Calculated properties

monoclinic Pd5Au2Zn2 (C2/m, monoclinic) by r²SCAN => absorptive part of the interband relative permittivity at 3 eV 10, absorptive part of the interband relative permittivity at 5 eV 5.5
cubic HfBi (P2_13, cubic) by r²SCAN => absorptive part of the interband relative permittivity at 0.5 eV 27, absorptive part of the interband relative permittivity at 0.75 eV 20, absorptive part of the interband relative permittivity at 1 eV 19, absorptive part of the interband relative permittivity at 1.25 eV 22, absorptive part of the interband relative permittivity at 1.5 eV 21, absorptive part of the interband relative permittivity at 2 eV 19
tetragonal Mg5Pt3 (I4/mcm, tetragonal) by r²SCAN => resistivity × MFP, worst axis 15.5 ×10⁻¹⁶ Ω m²
Hf5Fe4Ag (P4/mmm) by r²SCAN => plasma energy ħω_p 3.42 eV, rms band velocity at the Fermi level 4.04 ×10⁵ m/s, ρ_0 × λ 18.0 ×10⁻¹⁶ Ω m², ω_p,min 1.90 eV, ħω_p (max) 3.97 eV, resistivity–mean free path product along the best axis 13.7 ×10⁻¹⁶ Ω m²
C7H11N3O3 (P-1) by r2SCAN+rVV10 => mean Bader charge on carbon atoms 0.60 e, mean Bader charge on hydrogen atoms 0.34 e, mean Bader charge on oxygen atoms -1.29 e, mean Bader charge on nitrogen atoms -1.34 e
YTa6C3S6 (C2/m) by r²SCAN => lightness in the CIE L*a*b* color space 64, redness (a*) 2, b* coordinate in CIELAB colour space 1, colour coordinate C* (CIELAB) 2
rhombohedral Fe2Co3 (R-3m, rhombohedral) by r²SCAN => lightness in the CIE L*a*b* color space 75, redness (a*) 4, b* coordinate in CIELAB colour space -2, colour coordinate C* (CIELAB) 4
monoclinic RaBiBS4 (C2/m, monoclinic) by r2SCAN+rVV10 shifted to the HSE06 gap => absorption threshold for vertical transitions at α = 1 μm⁻¹ 3.05 eV, calculated excess of the optical onset over the energy gap 0.30 eV, absorption threshold for vertical transitions at α = 10 μm⁻¹ 3.20 eV, absorption coefficient at 589 nm from direct transitions 0.00 per μm, theoretical maximum power conversion efficiency of a 0.5 μm thick solar cell from direct absorption 3.6 %